DFT results

At the r2SCAN level, a Co atom occupying a Fe lattice site (site 4 of 4) in NiFe15 [Pm-3m, no. 221] (substitution level 1/30) shows a substitution energy of -0.41 eV.

At the r²SCAN+rVV10 level, a P atom occupying an O lattice site (next to 1 Ga) in GaMnCa2O5 [Cm, no. 8] (substitution level 1/20) (remark: doubtful: it includes the strain energy of another functional's geometry) shows a substitution energy of 5.30 eV.

According to LDA, a Sc atom occupying a Hf lattice site in HfAg2RbCsSe4 [P2, no. 3] (substitution level 1/4) (remark: doubtful: it includes the strain energy of another functional's geometry) has a substitution energy of 0.35 eV.

According to r²SCAN+rVV10, Pt substituting for Al in AgAlS2 [P3m1] (1 in 9) has a substitution energy of 2.91 eV.

At the mBEEF level, a Ba atom occupying a K lattice site in CdAuKSe2 [P-1, no. 2] (substitution level 1/6) (remark: doubtful: it includes the strain energy of another functional's geometry) shows a substitution energy of -0.32 eV.

At the PBEsol level, Al substituting for Sn in Ag2SnSiTe4 [Fmm2] (1 in 4) shows a substitution energy of 0.08 eV.

At the HSE06 level, Cu substituting for Ni (next to 1 Ge, 3 Ni, 6 Ru and 4 Si) in Ru2Ni5Ge2Si2 [P3m1] (1 in 15) (remark: doubtful) shows a substitution energy of 0.68 eV.

According to PET-OMat-S (machine-learned potential), a Pt atom occupying an Ir lattice site in half-Heusler IrTaGe (substitution level 1/8) has a substitution energy of 0.17 eV.

At the PET-OMat-S (machine-learned potential) level, a Pb atom occupying a Cu lattice site in InHg2CuS4 [Pmn21, no. 31] (substitution level 1/4) shows a substitution energy of 0.40 eV.

At the PBEsol level, an Al atom occupying a Si lattice site in Ag3SiTe4 [I-42m, no. 121] (substitution level 1/5) shows a substitution energy of -0.62 eV.

At the TPSS level, Sn substituting for Al (next to 4 As) in GaAl3P2As2 [P-4m2] (1 in 12) (remark: doubtful: it includes the strain energy of another functional's geometry) shows a substitution energy of 1.76 eV.

According to PET-OMat-S (machine-learned potential), a Mo atom occupying a Ta lattice site in InPt9Ta2 [P4/mmm, no. 123] (substitution level 1/4) has a substitution energy of 2.08 eV.

At the r2SCAN level, a Si atom occupying a Ge lattice site (site 1 of 2) in HgAg4Ge2S7 [Cc, no. 9] (substitution level 1/4) shows a substitution energy of -1.02 eV.

At the vdW-DF3-opt1 level, La substituting for Ba in BaCaCdAs2 [Cmc21] (1 in 6) (remark: doubtful: it includes the strain energy of another functional's geometry) shows a substitution energy of 0.54 eV.

According to MACE-MPA-0 (machine-learned potential), an Y atom occupying a Ba lattice site in ordered Ba0.25Sr0.75O [Cmmm, no. 65] (substitution level 1/4) has a substitution energy of -2.13 eV.

According to r²SCAN+D3(BJ)+SOC, a Sn atom occupying a Sb lattice site in PoSbI [C2/m, no. 12] (substitution level 1/12) (remark: doubtful: it includes the strain energy of another functional's geometry) has a substitution energy of -0.10 eV.